DFT results

* B2 CoSi, W_Co, 1/16 substitution: vdW-DF-C09 (remark: doubtful: it includes the strain energy of another functional's geometry) ΔE_sub 1.3 eV
* Co₅Pd₄Ni₃ in Cm, Va_Ni× (site 1 of 3), 36-site supercell: DFT-PBEsol average outward relaxation of the first-neighbor shell around the defect -0.014 Å, largest displacement of a host atom 0.042 Å
* Ca₄Pd₂N in I4/mmm: DFT-PBEsol ΔHf -0.6 eV/atom
* TiNbAl₃Pt₃ in Pmm2: DFT (r2SCAN) ΔHf -0.7 eV/atom
* NaSrAs in F-43m, (110) surface, 7.6 Å film: DFT-PBEsol γ_surf 0.6 J/m²
* InAl7As8 in R3m, Ga substituting for Al (site 2 of 7), 1 in 21: OFR2 theoretical largest energy gap near the Fermi level 1.087 eV, theoretical occupied-unoccupied gap 1.087 eV
* (10-10)-oriented CdZn₂S₂Se surface in P6₃mc, slab thickness = 10.3 Å: vdW-DF3-opt2 IP 5.9 eV
* MnFe₃Pt₄Ni₈ in Pmm2: MACE-MPA-0 (machine-learned potential) ΔHf -0.2 eV/atom